Ti7Mo6 in R-3m, +1.5% biaxial strain in the (0001) plane by MS2 → calculated electronic band gap 0.00 eV
Ti7Sb in I4/mmm by PET-MAD-S 1.6 (machine-learned potential) → elastic stiffness coefficient c44 65.84 GPa, Voigt-Reuss-Hill Poisson ratio ν_VRH 0.341